DFT results

BaCu2Al (R-3m); r²SCAN, with faces that PET-OMat relaxed and DFT didn't; formation energy ΔE<sub>f</sub> of a 5 nm nanocrystal, based on slabs optimized with a machine-learning force field alone -0.102 eV per atom
AgBr<sub>6</sub>K<sub>2</sub>Sb (Fm-3m, no. 225); r²SCAN+rVV10; total magnetic moment per atom 0.00 Bohr magnetons per atom
AgS (P63/mmc); r2SCAN; formation energy from the elements -0.06 eV per atom
AlBeRe<sub>3</sub>Si<sub>4</sub> (I4mm, no. 107); time-dependent LDA; energy loss at the strongest EEL peak by time-dependent density functional theory 22.5 eV
Ca<sub>2</sub>Po<sub>5</sub>Te (P4/mmm, no. 123); r²SCAN, for the best-conducting or the mean polarisation; lowest plasmon energy for the most conductive or the average polarisation 3.01 eV
Cr<sub>5</sub>O<sub>12</sub> (R-3, no. 148); r²SCAN+U; m*<sub>DOS</sub>,e 10.52 m_0; minimum energy separation to the next conduction band for states near the CBM 0.00 eV; lightest principal electron mass 8.19 m_0; heaviest principal electron mass 9.65 m_0; energy separation to the next conduction band at the CBM 0.10 eV; valence-band DOS effective mass 17.95 m_0
SbSc<sub>2</sub>Te<sub>2</sub>Y (P6<sub>3</sub>/mmc, no. 194); r²SCAN, for the best-conducting or the mean polarisation; lowest plasmon energy for the most conductive or the average polarisation 16.15 eV
vacancy-ordered double perovskite Br<sub>6</sub>HfRb<sub>2</sub>; r²SCAN+rVV10; largest principal effective mass of holes 1.48 m_0; splitting between the top two valence bands at the VBM 0.00 eV; minimum energy separation to the next conduction band for states near the CBM 0.00 eV; minimum splitting between the top two valence bands near the VBM 0.00 eV; max(⟨m<sub>e</sub>*⟩, ⟨m<sub>h</sub>*⟩) 1.64 m_0; heavier-to-lighter carrier mean effective mass ratio 1.11
AuNiSn<sub>2</sub> (P-3m1, no. 164); phonons alone in r²SCAN, at 300 K; electronic mean free path ℓ at room temperature calculated with r²SCAN 11.4 nm
AsRuTa (F-43m, no. 216); r2SCAN; electronic contribution to the dielectric constant 17.97; lowest optic-mode frequency ω<sub>opt</sub>,min 179 cm⁻¹; maximum phonon frequency ω<sub>max</sub> at Γ (with NAC) 305 cm⁻¹; highest principal index of refraction 4.24; average transverse effective charge of ruthenium -6.91 e
KN<sub>2</sub>Ta (I-42d, no. 122); r2SCAN; conduction-band effective mass 0.87 m_0
CsSe<sub>3</sub>YZn (Cmcm, no. 63); an optimally tuned hybrid (PBE-based); tuned percentage of short-range HF exchange 37.0 %; second central moment of the Wannier function used in the tuning procedure 2.56 Å²
Ge<sub>4</sub>K<sub>3</sub>Pt (Pmmn, no. 59); r²SCAN+rVV10; mass per unit volume 4.36 g/cc; decomposition energy (negative if stable) 37 meV per atom; crystal binding energy relative to isolated atoms 3.44 eV per atom; electronic density of states at the Fermi level N(E<sub>F</sub>) 0.18 per eV per atom
BCdLiSe<sub>3</sub> (Cc, no. 9); an optimally tuned hybrid with spin-orbit coupling; calculated band gap E<sub>g</sub> 3.89 eV
ORb<sub>2</sub> (Pnma, no. 62); the Bethe-Salpeter equation (on r²SCAN's bands); BSE binding energy of the lowest singlet exciton 0.442 eV; energy of the first bright exciton relative to the lowest singlet exciton 249 meV; splitting between the lowest singlet and the first non-dark singlet 249 meV
AgCd<sub>2</sub>IO<sub>6</sub> (R3, no. 146); r2SCAN; mass per unit volume 6.85 g/cc; decomposition energy (negative if stable) 5 meV per atom; crystal binding energy relative to isolated atoms 3.06 eV per atom